Computed values

When AuZn13 [C2/m] is calculated with r2SCAN, the Au 5d electron count per atom (filled states) is 9.7, the occupied Au 5d band center relative to the Fermi level is -6.28 eV, the Zn 3d electron count per atom (filled states) is 10 and the occupied Zn 3d band center relative to the Fermi level is -8.20 eV. When Pt4AgAu4 [I4/mmm, #139] is calculated with r2SCAN, the Pt 5d electron count per atom (filled states) is 9.1, the occupied Pt 5d band center relative to the Fermi level is -2.69 eV, the Ag 4d electron count per atom (filled states) is 9.8, the occupied Ag 4d band center relative to the Fermi level is -4.32 eV, the Au 5d electron count per atom (filled states) is 9.7 and the occupied Au 5d band center relative to the Fermi level is -4.21 eV.